nitrogen at the coincidence-site-lattice interface between iridium (111) and nitrogen-terminated TiN(111), 1 solute per 1.02 nm², 16:13 surface unit cell match, twist angle 13.9°, TiN strain 0.8% and 0.8% / r²SCAN (remark: not checked against measurements; an idealized interface, with no sites tried inside the TiN) / segregation energy from an interstitial site in bulk Ir (negative if bound) (most stable site): -1.59 eV